[PBE+U] NaPCrO4 [R-3]: cell length a = 5.012 Å, c-axis lattice parameter = 26.15 Å
[CHGNet 0.3.0 (machine-learned potential)] L12-ordered Fe3Pt, +2% biaxial strain in the (001) plane, other dimensions held: lowest zone-centre optic mode frequency (negative when imaginary) = -52.16 1/cm